- ordered Si0.5Sn0.5 in P6_3mc: revTPSS (remark: doubtful: it includes the strain energy of another functional's geometry) ΔE relative to P-3m1 -69.22 meV/atom
- SnSi2 in P6/mmm: PBE (remark: doubtful: it includes the strain energy of another functional's geometry) ΔE relative to P-3m1 232.0 meV/atom
- TiTa in R-3m: EAM (force field) ΔE relative to P-3m1 44.97 meV/atom
- Na2NiO2 in Cmc2_1: vdW-DF-cx ΔE relative to P-3m1 -304.8 meV/atom
- wurtzite Si0.5Ge0.5: LDA (remark: doubtful: it includes the strain energy of another functional's geometry) ΔE relative to P-3m1 0.79 meV/atom
- La2O3 (lanthanum oxide) in P6/mmm, relaxed from P-62m: PBEsol ΔE relative to P-3m1 248.3 meV/atom
- wurtzite copper(I) iodide: PBE+D3(BJ) ΔE relative to P-3m1 18.14 meV/atom
- MgHg2N2 in I4/mcm: r2SCAN (remark: doubtful: it includes the strain energy of another functional's geometry) ΔE relative to P-3m1 650.1 meV/atom
- zincblende Sn0.5Ge0.5: PBE (remark: doubtful: it includes the strain energy of another functional's geometry) ΔE relative to P-3m1 -96.26 meV/atom
- BiTe (bismuth monotelluride) in P6_3/mmc, initially wurtzite: GFN1-xTB (tight binding) ΔE relative to P-3m1 481.2 meV/atom
- Ce2HfO6 in Immm: revPBE (remark: doubtful: it includes the strain energy of another functional's geometry) ΔE relative to P-3m1 8.23 meV/atom